Simulation summary

Formula & Symmetry & Case & Functional & Remark & Result & lab value \\
\hline
K2CaC2O6 & R-3m & -0.5% biaxial strain in the (0001) plane & DFT (LDA) & - & hole effective mass (harmonic mean over directions) 1.986 m_0; strain energy per atom 0.287 meV/atom; average in-plane stress (tensile positive) -0.713 GPa & - \\
delta-MgB$_{2}$H$_{8}$ & - & -1% equibiaxial strain in (100) & DFT-PBEsol & doubtful & hole effective mass (harmonic mean over directions) 2.246 m_0 & - \\
YScGaN3 & Imm2 & - & DFT-r2SCAN & - & hole effective mass (harmonic mean over directions) 0.497 m_0 & - \\
wurtzite SiC & - & +2.4% equibiaxial strain in (10$\bar{1}$0) & DFT-PBEsol & - & hole effective mass (harmonic mean over directions) 0.639 m_0; strain energy per atom 19.62 meV/atom; average in-plane stress (tensile positive) 12.23 GPa & unstrained SiC (4H, P63mc): hole mass = 1 m_e (density-of-states) \\
monoclinic ordered Ge$_{1.5}$Si$_{1.5}$N$_{4}$ & Pm & -0.8% equibiaxial strain in (010) & DFT-PBEsol & - & hole effective mass (harmonic mean over directions) 1.198 m_0; strain energy per atom 2.284 meV/atom; average in-plane stress (tensile positive) -3.846 GPa & - \\
tetragonal barium lead zirconium oxide (BaPbZr$_{2}$O$_{6}$) & I$\bar{4}$2m & - & DFT-PBE & doubtful & hole effective mass (harmonic mean over directions) 1.323 m_0 & - \\
hexagonal indium gallium phosphide (InGa$_{2}$P$_{3}$) & P6$_{3}$mc & - & DFT-PBE & - & hole effective mass (harmonic mean over directions) 0.209 m_0; modulus of rigidity (Hill average) 41.58 GPa; isotropic Young's modulus in the Voigt–Reuss–Hill (VRH) scheme 103.8 GPa; stiffness matrix element C11 126.6 GPa; stiffness matrix element C12 43.20 GPa & - \\
CsGeI2Br & Pmmm & +2% uniaxial strain along [100], other dimensions held & DFT-PBE & - & hole effective mass (harmonic mean over directions) 0.372 m_0; strain energy per atom 1.261 meV/atom; longitudinal stress in uniaxial tension (+) or compression (−) 0.529 GPa & - \\